Calculated properties

| compound | space group | case | method | remark | average electron effective mass [m₀] |
|---|---|---|---|---|---|
| CdGeSTe | R3m | - | r2SCAN | - | 0.23 |
| AgSeVO5 | Pbcm | (100) biaxial strain, ε = -0.75% | PBEsol | doubtful | 0.86 |
| SbSI | Pnma | uniaxial strain ε = +2.25% along [001] | LDA | - | 0.31 |
| lead zirconium oxide (PbZrO3) | Amm2 | uniaxial strain ε = -1.6% along [100] | PBE | - | 0.36 |
| CsRbGe2Br6 | P4/mmm | - | PBE | - | 0.14 |
| indium gallium aluminum antimonide (InGaAl2Sb4) | Cm | - | r2SCAN | - | 0.07 |
| hafnium platinum sulfide (HfPtS4) | P2/m | (001) biaxial strain, ε = +0.8% | optB88-vdW | doubtful: the k-points may have missed a band edge, or a crossing of bands | 0.45 |
| Ba2SrTi3O9 | Pmm2 | - | r2SCAN | - | 0.65 |
| scandium aluminum nitride (Sc2AlN3) | Immm | - | MS2 | doubtful | 0.33 |
| gallium bismuth oxide (GaBiO3) | R-3c | - | r2SCAN | - | 0.45 |
| BiCl3 | - | sheet | PBE | - | 0.81 |
| cadmium hafnium tin oxide (Cd2HfSnO6) | R3 | - | PBE | - | 0.26 |
| TlInClBr | P4mm | uniaxial strain ε = +2% along [001] | LDA | - | 0.15 |
| ordered Mg0.2Zn0.8S | R3m | - | PBEsol | - | 0.18 |
| scandium indium gallium oxide (Sc2InGaO6) | P-3m1 | - | rev-vdW-DF2 | - | 0.30 |
| potassium copper oxide (KCu3O2) | R-3m | - | PBEsol | doubtful | 1.40 |
| BaPbSn2O6 | P4/mmm | - | PBEsol | - | 0.22 |
| vacancy-ordered double perovskite Cs2TiCl6 | - | - | TPSS | - | 3.09 |
| indium aluminum oxide (InAlO3) | R32 | uniaxially strained by +2.25% along [0001], zero transverse strain | PBEsol | - | 0.25 |
| lithium tantalum niobium oxide (Li2TaNbO6) | R-3 | uniaxially strained by +1.5% along [0001], zero transverse strain | PBE | - | 0.62 |
| yttrium gallium aluminum nitride (YGaAl2N4) | P-42m | uniaxially strained by +1% along [001], zero transverse strain | PBEsol | - | 0.23 |
| sodium potassium bismuth fluoride (Na2KBiF6) | Fm-3m | - | PW91 | - | 1.38 |
| lanthanum scandium oxide (LaScO3) | P3m1 | - | PBE | - | 1.04 |
| Ga2Si2O7 | Fd-3m | at 6 GPa | r2SCAN | - | 0.32 |